formula  symmetry  case  functional  remark  result
ScN  Fm-3m, no. 225  in shear on (110) along [1-10], other stresses relaxed  HSE06 on r2SCAN geometries  past the first instability in r2SCAN; on a coarse k-mesh that may miss the band edges  energy gap Eg at the strain of maximum r2SCAN stress 0.91 eV
SiC  F-43m  in compression along [111], other stresses relaxed  r2SCAN  on a k-mesh that may miss the band edges  calculated band gap at 0% compressive strain 1.72 eV; calculated band gap at 0.8% compressive strain 1.66 eV; calculated band gap at 2% compressive strain 1.55 eV; calculated band gap at 4% compressive strain 1.33 eV; calculated band gap at 6% compressive strain 1.07 eV; calculated band gap at 8% compressive strain 0.76 eV
Ge  Fd-3m, no. 227  ordered alloy with O substituting for 1 of 16 Ge atoms, neutral Ge15O cell of symmetry Imm2, in shear on (111) along [11-2], other stresses relaxed  HSE06 on r2SCAN geometries  the cell distorts with no load, and only one orientation of that was followed; on a coarse k-mesh that may miss the band edges  band gap at the r2SCAN peak stress (highest occupied to lowest unoccupied level, zero if the solute adds carriers) 0.00 eV